Computed values

formula  symmetry  theory  result
Hf5Fe4In  P4/mmm  DFT-r2SCAN  largest sphere-integrated spin magnetic moment 1.45 μ_B
Zn2NBr  Pnma  DFT-r2SCAN  electron effective mass m* 0.25 m_e
KLaCdO3  P21/m  r2SCAN shifted to the HSE06 gap  direct absorption onset at α = 1 μm⁻¹ 4.12 eV; calculated blueshift of the absorption onset from the bandgap 0.39 eV; direct absorption onset at α = 10 μm⁻¹ 4.65 eV; absorption coefficient at 589 nm from direct transitions 0.00 per μm; ideal PCE at 0.5 μm absorber thickness (direct transitions only) 0.0 %
Eu2MgIrO6  P21/c  DFT-r2SCAN  modulus of rigidity (G) 68.4 GPa; elastic modulus 180 GPa; Poisson's ratio ν 0.32; density 8.61 g/cm³; K 162 GPa; universal anisotropy index A^U 0.19
Ag5Se2F2  C2/m  DFT-r2SCAN  modulus of rigidity (G) 10.2 GPa; elastic modulus 28.8 GPa; Poisson's ratio ν 0.41; density 7.10 g/cm³; K 47.6 GPa; universal anisotropy index A^U 20
CoSeO3·H2O  P21/c  r2SCAN+U+rVV10  energy above hull (E_hull) 8 meV atom⁻¹; density 3.92 g/cm³
AgCuO2  C2/m  DFT-r2SCAN  λ_dip (reflectance) 570 nm; reflectance at the dip minimum 29 %
AgAl6  R-3m  DFT-r2SCAN  ε″ (interband, 0.5 eV) 248; ε″ (interband, 0.75 eV) 140; ε″ (interband, 1 eV) 92; ε″ (interband, 1.25 eV) 62; ε″ (interband, 1.5 eV) 42; ε″ (interband, 2 eV) 28